Rb3As7 (Cm)
functional: HSEsol
calculated bandgap energy: 2.30 eV

Rb3KNa2P2 (P-4m2)
functional: r²SCAN
ion-clamped dielectric constant (r²SCAN): 5.71

PdPtBr4 (R-3)
functional: HSE06+D3
calculated bandgap energy: 1.95 eV

ThMn12B6 (C2/m)
functional: r²SCAN
E_f: -0.23 eV/atom